Simulation summary

Calculations on F on O's site in rock-salt BaO (Fm-3m) with hybrid DFT (HSE06) yield a transition level above valence band (+1/0) of 3.32 eV and a transition level below conduction band (+1/0) of 0.00 eV. Calculations on K on Mg's site in perovskite KMgF3 (Pm-3m) with r2SCAN with HSE06 band edges (remark: further charges may be stable) yield a transition level above valence band (0/-1) of 3.08 eV and a transition level below conduction band (0/-1) of 6.52 eV. Calculations on the Ta self-interstitial (Ta_i) in lutetium orthotantalate (I41/a) with hybrid DFT (HSE06) (remark: further charges may be stable; From another starting structure this defect rearranged the whole cell, so a lower form exists, its energies are upper limits, and its levels may be wrong) yield a transition level above valence band (0/-1) of 4.98 eV and a transition level below conduction band (0/-1) of 1.03 eV. Calculations on Zn vacancy in ZnSnF6 (R-3) with r2SCAN with HSE06 band edges yield a transition level above valence band (-1/-2) of 2.97 eV and a transition level below conduction band (-1/-2) of 3.38 eV. Calculations on a F dopant on a Se site (FSe) in Ga5P3Se3 (Pmm2) (crystallographic site 1b, atomic coordinates (0, 0.5, 0.26)) with hybrid DFT (HSE06) yield a transition level above valence band (+1/-1) of 1.12 eV and a transition level below conduction band (+1/-1) of 0.47 eV. Calculations on a N dopant on a Se site (NSe) in BiInSe3 (R3m) (position 3a, x/a = 0, y/b = 0, z/c = 0.39) with r2SCAN+rVV10 with HSE06 band edges yield a transition level above valence band (0/-1) of 0.01 eV and a transition level below conduction band (0/-1) of 1.21 eV. Calculations on the H interstitial (H_i) in BiRhS (P213) with r2SCAN with HSE06 band edges yield a transition level above valence band (+1/0) of 0.93 eV and a transition level below conduction band (+1/0) of 0.01 eV. With r2SCAN with HSE06 band edges, we obtain for Zr on Nd's site in LiTlNd2Mo4O16 (C2/c) (remark: further charges may be stable; 4f levels left out) a transition level above valence band (+1/0) of 2.98 eV and a transition level below conduction band (+1/0) of 0.83 eV. With r2SCAN with HSE06 band edges, we obtain for H vacancy in In(SeO3)(OH) (P-1) (site 2i at 0.16 0.24 0.39) a transition level above valence band (+2/+1) of 0.42 eV, a transition level below conduction band (+2/+1) of 4.75 eV, a transition level above valence band (+1/0) of 1.12 eV, a transition level below conduction band (+1/0) of 4.05 eV, a transition level above valence band (0/-1) of 2.00 eV and a transition level below conduction band (0/-1) of 3.17 eV. Calculations on a W vacancy (VW) in BiCuW2O8 (P-1) with r2SCAN with HSE06 band edges yield a transition level above valence band (-5/-6) of 1.29 eV and a transition level below conduction band (-5/-6) of 1.06 eV. With DD-RSH-CAM, we obtain for a Bi-on-Ti antisite (BiTi) in alpha-bismuth tetratitanate (8f site, fractional coordinates 0.15, 0.26, 0.02) a transition level above valence band (+1/-1) of 2.50 eV and a transition level below conduction band (+1/-1) of 1.95 eV. Calculations on the Ag self-interstitial (Ag_i) in AgBS2 (R3c) with r2SCAN with HSE06 band edges (remark: further charges may be stable) yield a transition level above valence band (+1/-1) of 2.02 eV and a transition level below conduction band (+1/-1) of 1.02 eV. With DD-RSH-CAM, we obtain for an O vacancy (VO) in AgHfO(AsO4) (C2/c) (4e site (0, 0.07, 0.25)) (remark: further charges may be stable; The perfect crystal gains by a distortion that a defect or a carrier set off in another calculation, so it is probably unstable at 0 K, and these numbers are for the undistorted form) a transition level above valence band (+2/+1) of 3.94 eV, a transition level below conduction band (+2/+1) of 1.43 eV, a transition level above valence band (+1/0) of 4.05 eV and a transition level below conduction band (+1/0) of 1.33 eV. Calculations on Ca on Y's site in cubic Y2O3 (Ia-3) (site 8a at 0 0 0) with r2SCAN with HSE06 band edges (remark: further charges may be stable) yield a transition level above valence band (0/-1) of 1.00 eV and a transition level below conduction band (0/-1) of 4.65 eV. With r2SCAN+rVV10 with HSE06 band edges, we obtain for the Cu interstitial (Cu_i) in palladium(II) iodate (Pbca) a transition level above valence band (+2/+1) of 0.72 eV, a transition level below conduction band (+2/+1) of 2.14 eV, a transition level above valence band (+1/0) of 2.00 eV and a transition level below conduction band (+1/0) of 0.86 eV. Calculations on Mg on Cu's site next to Zn on Cu's site in Cu2O (Pn-3m) with DFT (r2SCAN) (remark: the host may rearrange around Mg_Cu–Zn_Cu(0); the host may rearrange around Mg_Cu–Zn_Cu(-1); at or just beyond a band edge in HSE06) yield a transition level above valence band (0/-1) of 1.11 eV. Calculations on Al on Se's site in chalcopyrite AgAlSe2 (I-42d) with hybrid DFT (HSE06) yield a transition level above valence band (0/-1) of 1.68 eV and a transition level below conduction band (0/-1) of 0.63 eV. With r2SCAN with HSE06 band edges, we obtain for a Be vacancy (VBe) in HgBeSe2 (Pna21) a transition level above valence band (+2/0) of 0.40 eV, a transition level below conduction band (+2/0) of 1.51 eV, a transition level above valence band (-1/-2) of 0.78 eV and a transition level below conduction band (-1/-2) of 1.14 eV. With hybrid DFT (HSE06), we obtain for a N dopant on an O site (NO) in wurtzite beryllium monoxide (P63mc) a transition level above valence band (+3/+2) of 0.45 eV, a transition level below conduction band (+3/+2) of 9.12 eV, a transition level above valence band (+2/+1) of 0.66 eV, a transition level below conduction band (+2/+1) of 8.92 eV, a transition level above valence band (+1/0) of 1.28 eV and a transition level below conduction band (+1/0) of 8.30 eV. With hybrid DFT (HSE06), we obtain for a Mg dopant on a Cu site (MgCu) in BaYCuSe3 (Cmcm) (remark: further charges may be stable) a transition level above valence band (+1/0) of 1.74 eV and a transition level below conduction band (+1/0) of 0.04 eV. With DD-RSH-CAM, we obtain for interstitial Sc in Sc2Mo3O12 (Pbcn) a transition level above valence band (+3/+2) of 4.29 eV and a transition level below conduction band (+3/+2) of 3.10 eV. Calculations on a complex of a Fe dopant on a Ga site and a Sc dopant on a Ga site (FeGa–ScGa) in α-gallium mononitride with DFT (r2SCAN) yield a transition level above valence band (+1/0) of 0.00 eV and a transition level above valence band (0/-1) of 2.44 eV. With hybrid DFT (HSE06), we obtain for a Zn vacancy (VZn) in ordered ZnSe0.2S0.8 (I-4m2) (4e site (0, 0, 0.2)) (remark: further charges may be stable) a transition level above valence band (+2/0) of 0.38 eV, a transition level below conduction band (+2/0) of 2.67 eV, a transition level above valence band (0/-1) of 0.93 eV, a transition level below conduction band (0/-1) of 2.11 eV, a transition level above valence band (-1/-2) of 1.08 eV and a transition level below conduction band (-1/-2) of 1.96 eV. With hybrid DFT (HSE06), we obtain for an O vacancy (VO) in cation-ordered rock-salt trilithium niobate (Wyckoff site 24g, x = 0.12, y = 0.12, z = 0.64) (remark: further charges may be stable) a transition level above valence band (+2/+1) of 3.54 eV, a transition level below conduction band (+2/+1) of 2.10 eV, a transition level above valence band (+1/0) of 4.47 eV and a transition level below conduction band (+1/0) of 1.17 eV.